At the TASK on r2SCAN geometries level, hexagonal ZnO (P63mc) with Tl substituting for 6.25% of the Zn atoms (2.6×10²¹ cm⁻³) (periodic dopants in charge state q = 0, undoped lattice parameters from r2SCAN, w/o SOC) (remark: not checked against measurements; its carriers are neither clearly free nor bound) shows a computed ε̄_s(maj) − EV of the in-gap Tl s level, majority spin of 1.82 eV, a computed onset of the majority-spin Tl s-derived gap state above the VBM of 0.91 eV, a computed top of the spin-majority Tl s states within the gap relative to the valence band maximum of 2.11 eV, a majority-spin in-gap Tl s level occupation of 78 % and a Tl site projection of the spin-majority Tl s-derived gap state of 35 %.